With TASK, we obtain for oxygen vacancy with incorporated fluorine near the interface between amorphous Al2O3 and the amorphous SiO2 beneath it (2.1 Å into the amorphous Al2O3 from interface 1) (remark: one site in one model; shallow levels aren't counted; includes a wider rearrangement of the stack) an equilibrium charge state for EF = E_VBM of a-Al2O3 of 1 e and a stable charge state with the Fermi level at the conduction band minimum of a-Al2O3 of -1 e.